1. Ge2SbGaTe5 (space group P3m1), +1.5% biaxial strain parallel to (0001), zero out-of-plane strain: WC density of states within about 0.2 eV of the Fermi level 0.265 states/eV per atom
2. AlMoN2 (space group P4/mmm), fixed MoVN2 cell: DFT (PBEsol) (remark: doubtful) density of states within about 0.2 eV of the Fermi level 0.505 states/eV per atom
3. rutile IrO2: DFT (PBEsol) density of states within about 0.2 eV of the Fermi level 0.477 states/eV per atom
4. Nb5C2N3 (space group R-3m), +2.4% biaxial strain parallel to (0001), zero out-of-plane strain: rSCAN density of states within about 0.2 eV of the Fermi level 0.443 states/eV per atom